First-principles data

With a collision-limit estimate on ωB97M-V//PBE0-D3(BJ), we obtain for the gas-phase reaction Ti(OMe)3(OtBu) → Ti(OMe)3 + OtBu (remark: not checked against measurements; unsure, as CCSD(T) disagrees) a log10 of an upper bound on the high-pressure rate constant in s⁻¹ (200 °C) of -21.4, a log10 of an upper bound on the high-pressure rate constant in s⁻¹ (300 °C) of -13.9 and a log10 of an upper bound on the high-pressure rate constant in s⁻¹ (400 °C) of -8.6.

Calculations on the gas-phase reaction In(OH)2 → In(OH) + OH with a collision-limit estimate on PBE0-D3(BJ) (remark: not checked against measurements) yield a log10 of an upper bound on the high-pressure rate constant in s⁻¹ (200 °C) of -2.2, a log10 of an upper bound on the high-pressure rate constant in s⁻¹ (300 °C) of 1.1 and a log10 of an upper bound on the high-pressure rate constant in s⁻¹ (400 °C) of 3.4.

With a collision-limit estimate on CCSD(T)//PBE0-D3(BJ), we obtain for the gas-phase reaction Ir(CO)3(NO) → Ir(CO)2(NO) + CO (remark: not checked against measurements) a log10 of an upper bound on the high-pressure rate constant in s⁻¹ (200 °C) of 6.0, a log10 of an upper bound on the high-pressure rate constant in s⁻¹ (300 °C) of 8.2 and a log10 of an upper bound on the high-pressure rate constant in s⁻¹ (400 °C) of 9.7.

Calculations on the gas-phase reaction HfCl2(NH2)2 → HfCl2(NH2) + NH2 with a collision-limit estimate on PBE0-D3(BJ) (remark: not checked against measurements) yield a log10 of an upper bound on the high-pressure rate constant in s⁻¹ (200 °C) of -29.6, a log10 of an upper bound on the high-pressure rate constant in s⁻¹ (300 °C) of -21.4 and a log10 of an upper bound on the high-pressure rate constant in s⁻¹ (400 °C) of -15.6.